Simulation summary

Formula & System & Theory & Remark & Net W growth per cycle (100 °C) [atoms/nm²] & Net W growth per cycle (200 °C) [atoms/nm²] & Net W growth per cycle (300 °C) [atoms/nm²] & Net W growth per cycle (400 °C) [atoms/nm²] \\
\hline
W(CH3)6/CH3CH(CH3)OH thermal ALD process for W on W(110) & doses: 10 Pa for 2 s then 100 Pa for 10 s, with 5 s purges & a mean-field microkinetic model on rev-vdW-DF2 (worse than guessing on published processes) & this model missed its lab check; the model has no sink for the precursor's carbon, so any that stays limits growth; saturation is unsure, as dense layers rebuild the surface; no growth of W, with solid C favoured; that may be false, as this functional puts deposition too far uphill & 0.00 & 0.00 & 0.00 & 0.00 \\